Task: estimate the PBE0-D3(BJ)/SMD//B3LYP-D4 result for the reaction SiF3-Si(OH)3 + HF2⁻ (Si-Si cleavage, aqueous, Si cluster model) (3 further explicit waters, etchant at 1 mol/L, associative path) (remark: this method missed its lab check; the change with temperature is unreliable).
Answer: per-bond log10 TST rate (rate in s⁻¹) for 1 M etchant at T = 80 °C 2.3

Q: What does ωB97M-V/C-PCM//B3LYP-D4 give for the aqueous cleavage of the Ge-O bond of Ge(GeH3)2(OH)-OGeH3 (a cluster model of germanium's native oxide) by H2O2 (keeping its O-O bond) (3 further explicit waters, etchant at 1 mol/L, associative path) (remark: this method missed its lab check; the change with temperature is unreliable)?
A: The per-bond log10 TST rate (rate in s⁻¹) for 1 M etchant at T = 80 °C is -3.2.

Task: estimate the ωB97M-V/C-PCM//B3LYP-D4 result for HF2⁻/NH4⁺ attack on the Si–N bond of Si(OSiH3)(NH2)2–NHSiH3 (SiON cluster model) in water (3 further explicit waters, etchant at 1 mol/L, its parts already together, associative path) (remark: this method missed its lab check; the change with temperature is unreliable; probably overstates the barrier, as another protonated group would leave first; another path, with a much lower barrier, may be taken instead; ωB97M-V's Si-N barriers are far below those from measured etch rates).
Answer: common logarithm of the transition-state theory (TST) rate per bond per second with 1 molar pre-associated etchant at 80 °C 4.8

Q: What does r²SCAN-D4/SMD//B3LYP-D4 give for the Ge-Ge bond oxidation of GeH2(OH)-GeH3 (germanium cluster model) by H2O2 with HF in aqueous solution (3 further explicit waters, etchant at 1 mol/L, its parts already together, multistep oxidation) (remark: this method missed its lab check; the change with temperature is unreliable; ωB97M-V's barriers for Ge and SiGe are far above those from measured etch rates)?
A: The common logarithm of the transition-state theory (TST) rate per bond per second with 1 molar pre-associated etchant at 80 °C is 0.7.

Q: What does r²SCAN-D4/SMD//B3LYP-D4 give for the aqueous cleavage of the Si-O bond of Si(OH)3-OPO(OH)2 (a cluster model of phosphosilicate glass) by HF2⁻ with NH4⁺ (3 further explicit waters, etchant at 1 mol/L, its parts already together, associative path) (remark: this method missed its lab check; the change with temperature is unreliable)?
A: The common logarithm of the transition-state theory (TST) rate per bond per second with 1 molar pre-associated etchant at 80 °C is 7.9.

Task: estimate the LC-ωPBE-D3(BJ)/SMD//B3LYP-D4 result for aqueous-phase rupture of the Ge–Si linkage in GeH(OH)2-SiH3, a cluster mimicking SiGe, by HF2⁻ in the presence of NH4⁺ (3 further explicit waters, etchant at 1 mol/L, its parts already together, associative path) (remark: this method missed its lab check; the change with temperature is unreliable; ωB97M-V's barriers for Ge and SiGe are far above those from measured etch rates).
Answer: common logarithm of the transition-state theory (TST) rate per bond per second with 1 molar pre-associated etchant at 80 °C -13.6

Q: What does ωB97M-V/C-PCM//B3LYP-D4 give for the aqueous cleavage of the V-O bond of VO(OH)2-OVO(OH)2 (a cluster model of V2O5) by HF with H3O⁺ (3 further explicit waters, etchant at 1 mol/L, its parts already together, a path on which the metal first binds the new group) (remark: this method missed its lab check; the change with temperature is unreliable; the metal has fewer neighbors than in many solids, so may react far more easily than its film; the metal may hold too few waters; ωB97M-V's barriers on metals are below measured ones; forms with a further bridge, which can be much lower, were left out)?
A: The common logarithm of the transition-state theory (TST) rate per bond per second with 1 molar pre-associated etchant at 80 °C is 3.7.

Q: What does r²SCAN-D4/SMD//B3LYP-D4 give for Si-N bond cleavage in Si(NHSiH3)2(NH2)-NH2 (silicon nitride cluster model) by HO2⁻ in water, O-O bond of HO2⁻ retained (3 further explicit waters, etchant at 1 mol/L, associative path) (remark: this method missed its lab check; the change with temperature is unreliable; ωB97M-V's Si-N barriers are far below those from measured etch rates)?
A: The per-bond log10 TST rate (rate in s⁻¹) for 1 M etchant at T = 80 °C is 6.3.

Task: estimate the ωB97M-V/C-PCM//B3LYP-D4 result for the aqueous hydrolysis of the Si-O bond of Si(NH2)2(OH)-OSiH3 (SiON cluster model) assisted by H3PO4 (3 further explicit waters, etchant at 1 mol/L, associative path) (remark: this method missed its lab check; the change with temperature is unreliable; probably overstates the barrier, as another protonated group would leave first).
Answer: per-bond log10 TST rate (rate in s⁻¹) for 1 M etchant at T = 80 °C 3.7 and per-bond log10 TST rate (rate in s⁻¹) for 1 M etchant at T = 160 °C 5.3

Task: estimate the PBE0-D3(BJ)/SMD//B3LYP-D4 result for the solution-phase oxidation by HO2⁻ of the Ge–Si linkage in GeH2F–SiH3 (a cluster mimicking SiGe, with water as solvent) (3 further explicit waters, etchant at 1 mol/L, multistep oxidation) (remark: this method missed its lab check; the change with temperature is unreliable; counts from a minimum that may not be reached; ωB97M-V's barriers for Ge and SiGe are far above those from measured etch rates).
Answer: per-bond log10 TST rate (rate in s⁻¹) for 1 M etchant at T = 80 °C 6.1

Task: estimate the ωB97M-V/C-PCM//B3LYP-D4 result for the reaction of HF2⁻ with the SiGe oxide model cluster GeF3-OSiH3 in water that breaks the Ge–O bond (3 further explicit waters, etchant at 1 mol/L, associative path) (remark: this method missed its lab check; the change with temperature is unreliable).
Answer: per-bond log10 TST rate (rate in s⁻¹) for 1 M etchant at T = 80 °C 6.2

Task: estimate the LC-ωPBE-D3(BJ)/SMD//B3LYP-D4 result for OH⁻ attack on the Si-O bond of Si(OH)3-OH in water (6 further explicit waters, etchant at 1 mol/L, associative path) (remark: this method missed its lab check; the change with temperature is unreliable).
Answer: per-bond log10 TST rate (rate in s⁻¹) for 1 M etchant at T = 80 °C 3.9

Task: estimate the ωB97M-V/C-PCM//B3LYP-D4 result for aqueous-phase hydrolysis of the Si–C linkage in Si(OSiH3)(OH)2-CH3, a cluster mimicking a low-dielectric-constant organosilicate, with the assistance of NH3 (3 further explicit waters, etchant at 1 mol/L, associative path) (remark: this method missed its lab check; the change with temperature is unreliable).
Answer: per-bond log10 TST rate (rate in s⁻¹) for 1 M etchant at T = 80 °C -11.9

Q: What does LC-ωPBE-D3(BJ)/SMD//B3LYP-D4 give for the aqueous cleavage of the Si-N bond of Si(OH)3-N(CH3)SiH3 (a cluster model of SiCN) by H3PO4 (3 further explicit waters, etchant at 1 mol/L, associative path) (remark: this method missed its lab check; the change with temperature is unreliable; ωB97M-V's Si-N barriers are far below those from measured etch rates)?
A: The per-bond log10 TST rate (rate in s⁻¹) for 1 M etchant at T = 80 °C is 6.2 and the per-bond log10 TST rate (rate in s⁻¹) for 1 M etchant at T = 160 °C is 5.3.

Q: What does ωB97M-V/C-PCM//B3LYP-D4 give for the aqueous cleavage of the Zr-O bond of Zr(OH)3-OZr(OH)3 (a cluster model of ZrO2) by water (3 further explicit waters, in pure water, hydrolysis) (remark: this method missed its lab check; the change with temperature is unreliable; the metal has fewer neighbors than in many solids, so may react far more easily than its film; the metal may hold too few waters; ωB97M-V's barriers on metals are below measured ones; forms with a further bridge, which can be much lower, were left out)?
A: The log10 of the per-bond transition state theory rate in s⁻¹ at 80 °C in pure H2O is 4.0 and the log10 of the per-bond transition state theory rate in s⁻¹ at 160 °C in pure H2O is 5.4.

Q: What does r²SCAN-D4/SMD//B3LYP-D4 give for the aqueous oxidation of the Si-H bond of Si(OH)-H on an edge of a ten-atom cage cut from silicon and capped with H, as on a (100) face (a cluster model of silicon) by H2O2 with F⁻ (3 further explicit waters, etchant at 1 mol/L, its parts already together, multistep oxidation) (remark: this method missed its lab check; the change with temperature is unreliable)?
A: The common logarithm of the transition-state theory (TST) rate per bond per second with 1 molar pre-associated etchant at 80 °C is 4.6.